Computed values

Hf3ZrO8 (P-42m, no. 111), neutral Hf_i, supercell of 24 atoms | HSE06 | calculated widest DOS gap near the Fermi level E_F 3.114 eV | calculated HOMO-LUMO energy gap ΔE_HL 1.816 eV
CuAl2-type Ta2Ni (I4/mcm), V substituting for Ni, 1 in 8 | PET-OMat-S (machine-learned potential) | energy of substitution 1.53 eV
Ga5PAs4 (I-4m2, no. 119), (1 0 0) slab, 7.9 Å thick | PBEsol | surface energy σ 0.71 J/m^2
Ca2AgTeO6 (P1, no. 1), neutral Ag_i, vs. pure elements, 30 atoms/cell | PBEsol | formation enthalpy 0.82 eV
ZrPt5Zn4 (P4/mmm, no. 123), (1 1 0) slab, 4.1 Å thick | PBEsol | work function Φ 4.55 eV
Ti3Pd3Si2Ge (P-6, no. 174) | PET-MAD-S 1.6 (machine-learned potential) | G_Hill 80.55 GPa | Young's modulus E in the Hill approximation 207.6 GPa | largest normal-mode wavenumber at the simulation cell's Brillouin-zone center 384.8 cm-1 | mixing energy relative to TiPdGe and TiPdSi in the P-62m structure -7.739 meV atom⁻¹ | Poisson's ratio (Hill) 0.289 | speed of sound (longitudinal, polycrystalline) 6.098 km s⁻¹
CeIrGe3 (I4mm, no. 107) | PBEsol+SOC | net spin moment 0.08 μB/atom
As2SSe2 (R-3m) | LDA (remark: doubtful: it includes the strain energy of another functional's geometry) | E_form -0.17 eV atom⁻¹
NiCu2Al (I-4m2, no. 119) | MACE-MPA-0 (machine-learned potential) (remark: without LO-TO splitting) | highest optical phonon frequency at Γ 292 cm-1
Ti4NbRu5 (P4/mmm, no. 123) | BLYP | DOS within ~0.2 eV of E_F 0.432 states/eV per atom
LaRhSn3 (I4mm, no. 107), (1 0 0) slab, 9.5 Å thick | HSE06 | DOS within ~0.2 eV of E_F 0.384 states/eV per atom
CaYSe2 (P4/mmm) | MACE-MPA-0 (machine-learned potential) | E_form -1.89 eV atom⁻¹
Co3Rh2PtNi2 (Cm) | PET-OMat-S (machine-learned potential) | volume per atom 12.5 Å³ per atom
MgHfAs2 (R-3m, no. 166), (11-20) slab, 7.6 Å thick | LDA (remark: doubtful: it includes the strain energy of another functional's geometry) | surface energy σ 1.19 J/m^2
ecandrewsite (zinc metatitanate), Pd_Zn, 1 in every 8 substituted | mBEEF | calculated widest DOS gap near the Fermi level E_F 1.450 eV | calculated HOMO-LUMO energy gap ΔE_HL 1.450 eV [expt.: undoped ZnTiO3 (R-3): band gap 3.06 eV]
Sr3IrO6 (P2_1/c, no. 14), K_Sr (8-fold site), 1 in every 12 substituted | r2SCAN+D3(BJ)-ATM (remark: not the ground state) | total magnetic moment per cell 11 μ_B | largest on-site spin moment 1.306 μ_B
Sr2Pt4Zn3In (P-4m2, no. 115), Tl_In, 1 in every 4 substituted | PET-OMAD-S (machine-learned potential) | energy of substitution 0.76 eV
Mg2Ga2AlVS6Se2 (Cm, no. 8) | MACE-MPA-0 (machine-learned potential) | incompressibility 36 GPa
Mg3Cd3S4Te2 (Pm, no. 6), neutral V_S (next to 3 Cd and 1 Mg), vs. pure elements, 24 atoms/cell | revTPSS (remark: doubtful: it includes the strain energy of another functional's geometry) | formation enthalpy 2.74 eV
Hf2ZrNi3Ga3 (Amm2, no. 38) | PET-OMat-S (machine-learned potential) | volume per atom 15.6 Å³ per atom
In4Se3S, Cl_Se (site 3 of 3) in a sheet, 1 in every 12 substituted | r2SCAN (remark: doubtful) | work function Φ 4.07 eV
dicobalt triselenide, (0001)-oriented slab, thickness of about 10 Å, with substitution of the outermost Co by Mn | HSE06 | spin polarisation of the electronic states near the Fermi level 91.42 %
Cr2PdTe6, neutral V_Cr in a sheet, vs. pure elements, 36 atoms/cell | HSE06 (remark: doubtful: it includes the strain energy of another functional's geometry) | formation enthalpy 2.64 eV
HfRhNiSn (F-43m, no. 216), neutral Rh_Hf, vs. pure elements, 32 atoms/cell | r2SCAN | formation enthalpy 2.05 eV